{"formula": "C-for-Si substitution in the near-interface region of SiO2 on polar-oriented 4H-SiC", "case": "5.2 Å into the amorphous SiO2 from interface 2, the C face, (000-1), of 4H-SiC against SiO2, at a site bonded to 4 O", "xc": "HISS", "remark": "one site in one model; a metastable level in HSE06; not converged with the cell's size; the same calculation in HSE06 missed its lab check", "(-1/-2) charge transition level above the VBM of 4H-SiC [eV]": 2.83}